Calculated properties

TaSe2 (R-3m, #166), +3% biaxial strain in the (0001) plane by r2SCAN+D3(BJ) (remark: without LO-TO splitting) -> highest zone-center phonon 254 cm-1
AgCd2AlTe4 (I-42m, #121) by PET-MAD-S 1.6+D3(BJ) (machine-learned potential) (remark: without LO-TO splitting) -> highest zone-center phonon 299 cm-1
SrMg2N2 (P-3m1, #164), -1% biaxial strain in the (0001) plane by TPSS -> calculated smallest direct gap 1.948 eV
CdMnSn (P4/nmm, #129) by LDA (remark: not the ground state) -> calculated band gap 0.00 eV